Q: What does r2SCAN give for ZrO₂:Ti (12.5 cat%) in the monoclinic P21/c phase (unstressed, disorder represented by a single Zr₂₈Ti₄O₆₄ quasirandom cell) (remark: not checked against measurements)?
A: The ΔE relative to the polar Pca2_1 phase is -51.9 meV per formula unit.

Task: estimate the LAK on r2SCAN+rVV10 geometries result for 2H-WSe2 (P63/mmc) with Ta on 12.5% of the W sites (2.0×10²¹ cm⁻³) (bulk layered crystal, periodic array of neutral dopants, at the undoped r2SCAN+rVV10 lattice, no spin-orbit coupling) (remark: the same calculation in HSE06 missed its lab check).
Answer: plasma effective mass of holes (undoped host, rigid bands, same carrier density) 0.881 m₀ and bare plasma energy for the same number of holes in the rigid bands of the undoped host 1.78 eV

Q: What does r2SCAN-D4//ωB97X-D3(BJ) give for dissociative attachment of a free electron to an isolated SeH molecule producing Se and H⁻ (remark: not checked against measurements)?
A: The thermodynamic energy threshold E_thr at 0 K is 2.58 eV.

Task: estimate the RPBE//r2SCAN+rVV10 result for the reaction Zn* + 2 F* + HCOOH(g) → Zn vacancy + ZnF(HCOO)(g) + HF(g) at a top Zn atom (originally bonded to 4 F and 1 O) on fluorinated wurtzite ZnO(10-10), with 11.9 F per nm² (1.34 nm² cell) (remark: r2SCAN+rVV10 missed its lab check on which materials etch; the surface is metastable, as it has a lower form).
Answer: ΔE_overall per atom removed 1.39 eV